Formula	Space group	System	Method	Electronic density of states near the Fermi level (within about 0.4 eV) [states/eV per atom]
Cu3Ga intermetallic	Pm-3m	-	r²SCAN	0.285
Co4InSe8 (cobalt indium selenide)	I-4m2	substitutional Te on the Se site (Te_Se) (3-fold site), 1-in-16 replacement	LDA	0.708